Simulation summary

Y6Si2SbTe3 [P-1] was studied in r²SCAN, where its lattice constant a equals 4.280 Å, its unit-cell edge length b equals 8.681 Å and its lattice parameter c equals 9.663 Å.
BaSrAgCuO4 [Pmmm] was studied in GGA-PBEsol, where its density of electronic states g(E) within roughly 0.4 eV on either side of the Fermi level equals 0.236 states/eV per atom, its Hill shear modulus equals 56.49 GPa, its Hill Young's modulus E_H equals 144.0 GPa, its mixing energy relative to Sr2AgCuO4 and Ba2AgCuO4 in the P4/mmm structure equals 5.363 meV atom⁻¹, its ν (Hill average) equals 0.274 and its polycrystalline longitudinal sound velocity equals 5.271 km/s.
Within MACE-MPA-0 (machine-learned potential), P substituting for S in PtS [P42/mmc] (under +1.5% of biaxial strain in the (001) plane, 1 in 16) is found to have a ΔE_sub of 0.18 eV.
YMnSiN [P4/nmm] was studied in MACE-MPA-0 (machine-learned potential) (remark: without LO-TO splitting), where its ω_max(Γ) equals 762 cm-1.
H substituting for O in scheelite-type YVO4 [I41/a] (12.5% H) was studied in GGA-PBEsol, where its computed energy gap between occupied and unoccupied states equals 0.112 eV.
Within r²SCAN, the (001) surface of Sr4CaO5 [I4/m] (10.1 Å film) is found to have an E_vac − E_VBM of 3.77 eV.
A V_Mg⁰ center in Ra2MgSb2 [Ibam] (30-atom cell, μ_i = μ_i(pure element)) was studied in r²SCAN, where its formation enthalpy equals 2.23 eV.
HfAuCuIn [F-43m] was studied in mTASK, where its density of electronic states g(E) within roughly 0.2 eV on either side of the Fermi level equals 0.282 states/eV per atom and its average band velocity magnitude at E_F equals 8.447 10⁵ m/s.
Within HSE, a Si_i⁰ center in Zr3TiWSi3 [P-6c2] (32-atom cell, μ_i = μ_i(pure element)) (remark: doubtful: it includes the strain energy of another functional's geometry) is found to have a formation enthalpy of 0.18 eV.
Within MACE-MPA-0 (machine-learned potential), Ti3SiO8 [Immm] is found to have a volume per atom of 9.9 Å³ per atom.
A sheet of W2Mo3S6Se4 [Cm] (1 layer) was studied in optB88-vdW, where its E_vac − E_VBM equals 5.78 eV.
A Sn_Pb center in Na2Pb2S3 [P-1] (1 of 10 replaced) was studied in GGA-PBEsol, where its ΔE_sub equals 0.15 eV.
Within BEEF-vdW, a (001)-oriented surface of Ti2As [I4/mmm] (film thickness 7.0 Å) is found to have a density of electronic states g(E) within roughly 0.2 eV on either side of the Fermi level of 1.310 states/eV per atom.
Within rev-vdW-DF2, a Bi_P center (next to 3 Nb and 3 Ti) in TiNb3C2P2 [P3m1] (1 of 8 replaced) is found to have a density of electronic states g(E) within roughly 0.4 eV on either side of the Fermi level of 0.304 states/eV per atom.
Within r²SCAN, an As_S center (site 7 of 10) in Ta3S5 [P1] (1 of 20 replaced) is found to have a ΔE_sub of 2.21 eV.
A (100)-oriented surface of LaYBC2 [I4mm] (film thickness 11.2 Å) was studied in DFT-LDA (remark: doubtful: the cells may differ in a second way, such as a distortion that only some of them made, so their differences needn't come from the stated change), where its electron work function equals 3.70 eV.
Within r²SCAN, a V_Nb⁰ center in HfTi5Nb2N8 [I4/mmm] (calculated in a cell of 32 atoms) is found to have a mean outward relaxation of the nearest neighbours around the defect of 0.009 Å and a maximum change in position of a host atom of 0.119 Å.
Within HISS+SOC, a (11-20)-oriented surface of InGa3P3Sb [P3m1] (film thickness 8.1 Å) is found to have a computed bandgap energy of 1.92 eV.
Fe2Co3 [P-6m2] was studied in GGA-PBEsol (remark: doubtful), where its density of electronic states g(E) within roughly 0.4 eV on either side of the Fermi level equals 1.246 states/eV per atom, its spin polarization near the Fermi level equals -12.69 % and its maximum local spin moment equals 1.618 Bohr magnetons.
Within r²SCAN+SOC, Ca2PdCuAl4 [Amm2] (remark: doubtful: it includes the strain energy of another functional's geometry) is found to have an E_form of -0.54 eV per atom.
Within r²SCAN, a Sr_Ca center (next to 6 Au and 2 Pd) in Ca6PdAu5 [C2/m] (1 of 18 replaced) is found to have a ΔE_sub of 0.22 eV.
Within r²SCAN+D3(BJ)-ATM, LaAg2Al2 [P4/nmm] is found to have an E_form of -0.37 eV per atom.
Within GGA-PBEsol, Pb2SnS2Se [P-3m1] is found to have a lowest optical phonon frequency at Γ (imaginary shown as negative) of 39.18 cm-1.
Within r²SCAN, a (001)-oriented surface of Sn3Se4 [C2/m] (film thickness 6.2 Å) is found to have a computed bandgap energy of 1.03 eV.